Computed values

AMSET (on r²SCAN's bands) gives orthorhombic N2SnZn (space group Pna2_1, No. 33) an electron mobility in the cell of 3882.8 cm² V⁻¹ s⁻¹ and a hole mobility in the cell of 52.6 cm² V⁻¹ s⁻¹.

AMSET (on r²SCAN's bands) predicts that orthorhombic Al4As4SeZn (space group Pmn2_1, No. 31) (light: lamp, lifetime: 1, gap: HSE06, bands: semilocal) has an electron mobility in the cell of 237.0 cm² V⁻¹ s⁻¹ and a hole mobility in the cell of 101.7 cm² V⁻¹ s⁻¹.

AMSET (on r²SCAN's bands) predicts that tetragonal beryllium cadmium tin phosphide (BeCdSn2P4) (space group I-4, No. 82) has an electron mobility in the cell of 618.4 cm² V⁻¹ s⁻¹ and a hole mobility in the cell of 296.2 cm² V⁻¹ s⁻¹.

AMSET (on r²SCAN's bands) predicts that rhombohedral P2S6Sn (space group R3, No. 146) (light: sun, lifetime: 1, gap: HSE06, bands: semilocal, shift: -0.39) (remark: with an input set by hand) has an electron mobility in the cell of 46.5 cm² V⁻¹ s⁻¹ and a hole mobility in the cell of 14.8 cm² V⁻¹ s⁻¹.

AMSET (on r²SCAN's bands) predicts that tetragonal AsErOZn (space group P4/nmm, No. 129) has an electron mobility in the cell of 11.8 cm² V⁻¹ s⁻¹ and a hole mobility in the cell of 36.6 cm² V⁻¹ s⁻¹.

AMSET (on r²SCAN's bands) predicts that orthorhombic AsNaS4Sr (space group Ama2, No. 40) (light: 405, lifetime: 1, gap: HSE06, bands: semilocal, shift: -0.33) (remark: with an input set by hand) has an electron mobility in the cell of 15.6 cm² V⁻¹ s⁻¹ and a hole mobility in the cell of 5.4 cm² V⁻¹ s⁻¹.

AMSET (on r²SCAN's bands) gives wurtzite CdTe (space group P6_3mc, No. 186) an electron mobility in the cell of 622.6 cm² V⁻¹ s⁻¹ and a hole mobility in the cell of 34.0 cm² V⁻¹ s⁻¹.

AMSET (on r²SCAN's bands) predicts that triclinic ordered TeBrCl (space group P1, No. 1) has an electron mobility in the cell of 8.0 cm² V⁻¹ s⁻¹ and a hole mobility in the cell of 4.3 cm² V⁻¹ s⁻¹.

AMSET (on r²SCAN's bands) gives orthorhombic magnesium zinc phosphide (Mg2ZnP2) (space group Ibca, No. 73) (light: 638, lifetime: 1, gap: HSE06, bands: semilocal) an electron mobility in the cell of 131.0 cm² V⁻¹ s⁻¹ and a hole mobility in the cell of 36.4 cm² V⁻¹ s⁻¹.

AMSET (on r²SCAN's bands) gives β-Ga2Se3 (space group Cc, No. 9) (light: 405, lifetime: 1, gap: G0W0, bands: semilocal) an electron mobility in the cell of 213.6 cm² V⁻¹ s⁻¹ and a hole mobility in the cell of 27.0 cm² V⁻¹ s⁻¹.

AMSET (on r²SCAN's bands) predicts that Si2BP (space group I-42d) has an electron mobility in the cell of 1296.2 cm² V⁻¹ s⁻¹ and a hole mobility in the cell of 1344.2 cm² V⁻¹ s⁻¹.

AMSET (on r²SCAN's bands) predicts that triclinic P4RuSi4 (space group P1, No. 1) (light: lamp, lifetime: 1, gap: G0W0, bands: semilocal) has an electron mobility in the cell of 401.4 cm² V⁻¹ s⁻¹ and a hole mobility in the cell of 93.5 cm² V⁻¹ s⁻¹.

AMSET (on r²SCAN's bands) gives tetragonal AsNdOZn (space group P4/nmm, No. 129) an electron mobility in the cell of 134.7 cm² V⁻¹ s⁻¹ and a hole mobility in the cell of 42.1 cm² V⁻¹ s⁻¹.

AMSET (on r²SCAN's bands) gives orthorhombic LiP3Si3 (space group Pmc2_1, No. 26) an electron mobility in the cell of 76.4 cm² V⁻¹ s⁻¹ and a hole mobility in the cell of 46.0 cm² V⁻¹ s⁻¹.

AMSET (on r²SCAN's bands) predicts that tetragonal K2SiTe4Zn (space group I-42m, No. 121) has an electron mobility in the cell of 50.7 cm² V⁻¹ s⁻¹ and a hole mobility in the cell of 13.0 cm² V⁻¹ s⁻¹.

AMSET (on r²SCAN's bands) gives orthorhombic scandium gallium telluride (ScGaTe3) (space group Cmc2_1, No. 36) an electron mobility in the cell of 108.7 cm² V⁻¹ s⁻¹ and a hole mobility in the cell of 141.3 cm² V⁻¹ s⁻¹.

AMSET (on r²SCAN's bands) predicts that CuGa3As2Te2 (space group P-4m2) has an electron mobility in the cell of 3735.9 cm² V⁻¹ s⁻¹ and a hole mobility in the cell of 454.8 cm² V⁻¹ s⁻¹.

AMSET (on r²SCAN's bands) gives BiInTe (space group Pnma) an electron mobility in the cell of 369.5 cm² V⁻¹ s⁻¹ and a hole mobility in the cell of 112.6 cm² V⁻¹ s⁻¹.

AMSET (on r²SCAN's bands) predicts that monoclinic As3SbTe6 (space group Cm, No. 8) (light: sun, lifetime: 1, gap: HSE06, bands: semilocal, shift: 0.19) (remark: with an input set by hand) has an electron mobility in the cell of 164.9 cm² V⁻¹ s⁻¹ and a hole mobility in the cell of 145.9 cm² V⁻¹ s⁻¹.

AMSET (on r²SCAN's bands) predicts that hexagonal ordered Ga0.75Al0.25Se (space group P6_3mc, No. 186) (light: 405, lifetime: 1, gap: G0W0, bands: semilocal) has an electron mobility in the cell of 91.2 cm² V⁻¹ s⁻¹ and a hole mobility in the cell of 77.4 cm² V⁻¹ s⁻¹.

AMSET (on r²SCAN's bands) gives monoclinic As2Se3 (space group C2/m, No. 12) an electron mobility in the cell of 176.3 cm² V⁻¹ s⁻¹ and a hole mobility in the cell of 31.4 cm² V⁻¹ s⁻¹.

AMSET (on r²SCAN's bands) predicts that tetragonal ordered In0.75Al0.25P (space group I-42m, No. 121) (light: 638, lifetime: 1, gap: HSE06, bands: semilocal) has an electron mobility in the cell of 1366.4 cm² V⁻¹ s⁻¹ and a hole mobility in the cell of 111.3 cm² V⁻¹ s⁻¹.

AMSET (on r²SCAN's bands) predicts that monoclinic As4Si2Sr3 (space group C2/c, No. 15) has an electron mobility in the cell of 49.7 cm² V⁻¹ s⁻¹ and a hole mobility in the cell of 23.6 cm² V⁻¹ s⁻¹.

AMSET (on r²SCAN's bands) predicts that tetragonal radium bismuth oxide (Ra3Bi2O6) (space group I4/mmm, No. 139) has an electron mobility in the cell of 13.6 cm² V⁻¹ s⁻¹ and a hole mobility in the cell of 72.6 cm² V⁻¹ s⁻¹.

AMSET (on r²SCAN's bands) gives Hg2CdS3 (space group Cc) an electron mobility in the cell of 918.3 cm² V⁻¹ s⁻¹ and a hole mobility in the cell of 15.7 cm² V⁻¹ s⁻¹.

AMSET (on r²SCAN's bands) predicts that rhombohedral gallium sulfide (GaS) (space group R-3m, No. 166) has an electron mobility in the cell of 92.2 cm² V⁻¹ s⁻¹ and a hole mobility in the cell of 69.0 cm² V⁻¹ s⁻¹.

AMSET (on r²SCAN's bands) predicts that cubic zinc beryllium telluride (ZnBe3Te4) (space group P-43m, No. 215) has an electron mobility in the cell of 271.9 cm² V⁻¹ s⁻¹ and a hole mobility in the cell of 191.2 cm² V⁻¹ s⁻¹.

AMSET (on r²SCAN's bands) predicts that orthorhombic ClGaTe (space group Pnnm, No. 58) has an electron mobility in the cell of 21.4 cm² V⁻¹ s⁻¹ and a hole mobility in the cell of 25.4 cm² V⁻¹ s⁻¹.

AMSET (on r²SCAN's bands) predicts that monoclinic lanthanum bismuth sulfide (LaBi3S6) (space group P2_1/m, No. 11) has an electron mobility in the cell of 13.2 cm² V⁻¹ s⁻¹ and a hole mobility in the cell of 8.8 cm² V⁻¹ s⁻¹.

AMSET (on r²SCAN's bands) predicts that tetragonal AsFSrZn (space group P4/nmm, No. 129) has an electron mobility in the cell of 86.7 cm² V⁻¹ s⁻¹ and a hole mobility in the cell of 23.0 cm² V⁻¹ s⁻¹.

AMSET (on r²SCAN's bands) gives tetragonal MgP4Si2Zn (space group I-4, No. 82) an electron mobility in the cell of 470.1 cm² V⁻¹ s⁻¹ and a hole mobility in the cell of 226.5 cm² V⁻¹ s⁻¹.

AMSET (on r²SCAN's bands) gives Li2SnS3 (space group C2/c) an electron mobility in the cell of 16.0 cm² V⁻¹ s⁻¹ and a hole mobility in the cell of 14.4 cm² V⁻¹ s⁻¹.